Crystal; Symmetry; System; Method; Ionisation energy by DD-RSH-CAM [eV]; Electron affinity by DD-RSH-CAM [eV]
Zn2SeS; P-4m2; (112) surface; DD-RSH-CAM, as a correction to r2SCAN; 6.84; 3.46
LaI4; P-1; (001) surface; DD-RSH-CAM, as a correction to r2SCAN+rVV10; 7.18; 4.50